Crystal; Space group; System; Functional; Remark; Result
(11-20)-oriented hexagonal NaLiO2 surface; P63/mmc; 4.9 Å film; PBEsol; -; electron affinity 1.89 eV
CaMn2Bi2; P21/m; -; PBEsol; not the ground state; "lattice constant a 7.535 Å; lattice constant b 4.056 Å; lattice constant c 7.732 Å; density 8.029 g/cm³; mean distance to the nearest neighbour 2.824 Å; β of the conventional cell 96.24 °"
orthorhombic Mg2BiAsO6; Cmcm; -; HSE06; -; "calculated widest gap near the Fermi level 4.868 eV; calculated gap between filled and empty levels 4.868 eV"
monoclinic Cs2CaZn2Se3S; Cm; -; PBEsol; -; static permittivity 10.5
In3GaN2As2; Amm2; neutral N-on-As antisite, 32-atom cell; r2SCAN; -; "mean outward shift of the defect site's first shell of neighbours -0.340 Å; largest shift of a host atom 0.360 Å"
trigonal SrSnP2O8; P-3; Va_O^{0} (2-fold site), 36-atom cell, from the pure elements; SevenNet-0 (machine-learned potential); -; defect formation energy 4.25 eV
monoclinic TlInTiF6; Cm; -; HSE06; -; calculated band gap 4.12 eV
(100)-oriented tetragonal GdCr2Si2 surface; I4/mmm; 3.8 Å film; PBEsol; doubtful; net moment 1.28 μB per atom